compound  symmetry  functional  result  experiment
As2CsNiTl  #63  r2SCAN+rVV10  density ρ 6.47 g/cm3; decomposition energy ΔEd (compound minus competing phases) 51 meV/atom; cohesive energy (E_coh) 3.18 eV per atom  -
RbMoSbO6  Ima2  r²SCAN  density ρ 4.81 g/cm3; decomposition energy ΔEd (compound minus competing phases) -22 meV/atom; cohesive energy (E_coh) 4.85 eV per atom  -
Ga2PdSe4  #87  r2SCAN+rVV10  density ρ 5.70 g/cm3; decomposition energy ΔEd (compound minus competing phases) 17 meV/atom; cohesive energy (E_coh) 3.63 eV per atom  -
Ca2MgPt3  #166  r²SCAN  density ρ 9.99 g/cm3; decomposition energy ΔEd (compound minus competing phases) -8 meV/atom; cohesive energy (E_coh) 4.79 eV per atom; DOS(EF) 0.36 per eV per atom  -
La2Mg3P4  #194  r²SCAN  density ρ 3.57 g/cm3; cohesive energy (E_coh) 4.20 eV per atom  -
Br3Na4PZn  #194  r²SCAN  density ρ 3.32 g/cm3; decomposition energy ΔEd (compound minus competing phases) 10 meV/atom; cohesive energy (E_coh) 2.84 eV per atom  -
MgIr2Al  Pmma  r²SCAN  density ρ 12.93 g/cm3; decomposition energy ΔEd (compound minus competing phases) 13 meV/atom; cohesive energy (E_coh) 5.64 eV per atom; DOS(EF) 0.24 per eV per atom  -
Al5GaPd3  #156  r²SCAN  density ρ 5.64 g/cm3; decomposition energy ΔEd (compound minus competing phases) 73 meV/atom; cohesive energy (E_coh) 4.28 eV per atom; DOS(EF) 0.36 per eV per atom  -
Al2Br3I3  #157  rev-vdW-DF2  density ρ 4.41 g/cm3; decomposition energy ΔEd (compound minus competing phases) 32 meV/atom  -
Na3PS4  I-43m  r²SCAN  density ρ 2.23 g/cm3; decomposition energy ΔEd (compound minus competing phases) 6 meV/atom; cohesive energy (E_coh) 3.35 eV per atom  density 2.2 g/cm³ (cubic, approximate value)
BaO6SrTi2  #194  r2SCAN+rVV10  density ρ 5.33 g/cm3; decomposition energy ΔEd (compound minus competing phases) 88 meV/atom; cohesive energy (E_coh) 6.53 eV per atom  -
BeGa2Te4  I-4  r2SCAN+rVV10  density ρ 5.52 g/cm3; decomposition energy ΔEd (compound minus competing phases) -8 meV/atom; cohesive energy (E_coh) 3.26 eV per atom  -
F8PbPd  #2  r2SCAN+rVV10  density ρ 6.05 g/cm3; decomposition energy ΔEd (compound minus competing phases) 19 meV/atom; cohesive energy (E_coh) 3.19 eV per atom  -
Al2Ru2Ta  #139  PBEsol  density ρ 10.15 g/cm3; DOS(EF) 0.49 per eV per atom  -
DyOS2Sb  #31  r²SCAN  density ρ 5.78 g/cm3; decomposition energy ΔEd (compound minus competing phases) 27 meV/atom  -
NbNi6Zr  #187  r²SCAN  density ρ 8.98 g/cm3; cohesive energy (E_coh) 5.35 eV per atom; DOS(EF) 0.545 per eV per atom  -
CsNbOS2  P4mm  PBE  density ρ 3.84 g/cm3; decomposition energy ΔEd (compound minus competing phases) 85 meV/atom; cohesive energy (E_coh) 4.88 eV per atom; DOS(EF) 0.15 per eV per atom  -
Au2Ge2Th  #139  r²SCAN  density ρ 12.54 g/cm3; cohesive energy (E_coh) 4.58 eV per atom; DOS(EF) 0.31 per eV per atom  -
MoRuGe  F-43m  vdW-DF-cx  density ρ 9.03 g/cm3; decomposition energy ΔEd (compound minus competing phases) 154 meV/atom  -
HgAlF4  P-1  r2SCAN+D4  density ρ 5.84 g/cm3; decomposition energy ΔEd (compound minus competing phases) 39 meV/atom  -
AsBO3Zn3  #161  r²SCAN  density ρ 5.08 g/cm3; decomposition energy ΔEd (compound minus competing phases) 148 meV/atom; cohesive energy (E_coh) 4.12 eV per atom  -
Ca3PbSn2  #123  r²SCAN  density ρ 5.52 g/cm3; decomposition energy ΔEd (compound minus competing phases) 43 meV/atom; cohesive energy (E_coh) 3.27 eV per atom; DOS(EF) 0.31 per eV per atom  -
BiCs3Li3Sb  #160  r²SCAN  density ρ 3.80 g/cm3; decomposition energy ΔEd (compound minus competing phases) 38 meV/atom; cohesive energy (E_coh) 2.05 eV per atom  -
AsGaO8P2  #1  r²SCAN  density ρ 3.32 g/cm3; cohesive energy (E_coh) 4.99 eV per atom  -